Simulation summary

Q: What does r2SCAN give for a Zn atom (bonded to 4 O; 2.41 Å from the defect) at interstitial H (charge -1; as H on metal; nearest metals In at 2.0 Å, In at 2.0 Å, Zn at 2.4 Å, Zn at 2.9 Å and In at 3.1 Å) in InGaZnO4 (amorphous, low density, 5.53 g/cm³) (remark: such values missed their lab check; a learned potential made the glass; usually not the lowest form at this charge)?
A: The ⁶⁷Zn quadrupole coupling C_Q (eQV_zz/h) is 22.7 MHz and the quadrupolar asymmetry is 0.33.